Calculations on a neutral selenium antisite on the lead site (next to 1 S, 2 Se and 3 Te) in Pb4SSeTe2 [P-1] (32-atom supercell, referenced to the pure elements) with DFT (PBE) yield a defect formation enthalpy ΔH_f of 1.83 eV.

Calculations on a neutral vacant nickel site (site 1 of 2) in Ga16Ni7Ti6 [Fm-3m] (29-atom supercell, referenced to the pure elements) with DFT-LDA (remark: doubtful: it includes the strain energy of another functional's geometry) yield a defect formation enthalpy ΔH_f of 1.29 eV.

Calculations on a neutral hydrogen interstitial in selenium [P3121] (27-atom supercell, referenced to the pure elements) with PBE+D4 (remark: doubtful: it includes the strain energy of another functional's geometry) yield a defect formation enthalpy ΔH_f of 1.10 eV.

With PW91, we obtain for a neutral Ga-on-In antisite (site 2 of 2) in In2GaAl2As5 [Cm] (30-atom cell, from the pure elements) (remark: doubtful: it includes the strain energy of another functional's geometry) a defect formation enthalpy ΔH_f of -0.44 eV.

Calculations on a neutral vacant tellurium site (next to 4 Cd and 2 Sn) in CdPb2Sn3Te6 [P4/mmm] (24-atom supercell, referenced to the pure elements) with RPBE (remark: doubtful: it includes the strain energy of another functional's geometry) yield a defect formation enthalpy ΔH_f of 1.74 eV.

Calculations on a neutral sodium antisite on the gold site in C15 Au2Na (Na-rich environment, 24 atoms per supercell) with DFT (PBEsol) (remark: doubtful: it includes the strain energy of another functional's geometry) yield a defect formation enthalpy ΔH_f of -0.12 eV.

With PET-OMat-S (machine-learned potential), we obtain for a neutral niobium antisite on the tantalum site (next to 12 Co, 1 Nb and 3 Ti) in Co8NbTa2Ti [P3m1] (36-atom supercell, referenced to the pure elements) a defect formation enthalpy ΔH_f of 0.22 eV.

With DFT (PBEsol), we obtain for a neutral tantalum interstitial in CNTa2W2 [P2/m] (24-atom supercell, referenced to the pure elements) (remark: doubtful) a defect formation enthalpy ΔH_f of 9.35 eV.

With DFT (PBEsol), we obtain for a neutral vacant phosphorus site (site 2 of 3) in a sheet of AsP (P-rich environment, 36 atoms per supercell) a defect formation enthalpy ΔH_f of 1.02 eV.

Calculations on a neutral Ta-on-Ti antisite (site 1 of 2) in TaTi3N4 [P-3m1] (32-atom cell, from the pure elements) with PET-OMat-S (machine-learned potential) yield a defect formation enthalpy ΔH_f of 0.65 eV.

Calculations on a neutral vacant aluminum site (4-fold site) in Al4Ba [I4/mmm] (Al-rich environment, 45 atoms per supercell) with r2SCAN meta-GGA (remark: doubtful) yield a defect formation enthalpy ΔH_f of 1.35 eV.

Calculations on a neutral vacant silicon site (site 5 of 6) in CGeSi2 [P3m1] (36-atom supercell, referenced to the pure elements) with DFT-LDA (remark: doubtful: it includes the strain energy of another functional's geometry) yield a defect formation enthalpy ΔH_f of -0.86 eV.